{"compound": "am-InGaZnO4", "system": "O atom (neighbours Zn at 1.91 Å (which has 4 O), In at 2.05 Å (5 O), In at 2.07 Å (6 O), Zn at 2.44 Å (4 O); 2.58 Å from the defect) at an O vacancy holding two H (charge 0; as two H on metals; the missing O was bonded to 2 In, 1 Ga and 1 Zn; nearest metals Ga at 2.1 Å, In at 2.2 Å, Zn at 2.3 Å, In at 2.5 Å and Zn at 3.2 Å)", "method": "HSE06 on r²SCAN geometries", "remark": "such values missed their lab check; a learned potential made the glass", "¹⁷O NMR quadrupolar coupling parameter C_Q [MHz]": 4.81, "EFG tensor asymmetry": 0.60}